Calculated properties

amorphous ternary oxide containing indium and zinc in a mole ratio of 1 to 3, Zn atom (bonded to 4 O; 2.84 Å from the defect) at interstitial H (charge -1; as a hydroxyl; nearest metals In at 2.5 Å, Zn at 2.5 Å, Zn at 2.6 Å, Zn at 2.6 Å and Zn at 2.7 Å) | LAK on r2SCAN geometries (remark: such values missed their lab check; a learned potential made the glass; it may ionize in a larger cell; metals trap two of the electrons, and in HSE06 such forms are almost never as stable as charge +1; includes a lasting rearrangement of the glass) | ⁶⁷Zn NMR quadrupolar coupling parameter C_Q 18.2 MHz
a-In–Ga–Zn–O with cation ratio In:Ga:Zn = 1:1:2, Zn atom (bonded to 4 O; 2.73 Å from the defect) at interstitial H (charge -1; as H on metal; nearest metals Ga at 1.6 Å, In at 2.2 Å, Zn at 2.6 Å, Zn at 2.7 Å and Ga at 3.6 Å) | HSE06 on r2SCAN geometries (remark: such values missed their lab check; a learned potential made the glass; usually not the lowest form at this charge; includes a lasting rearrangement of the glass) | ⁶⁷Zn NMR quadrupolar coupling parameter C_Q -11.5 MHz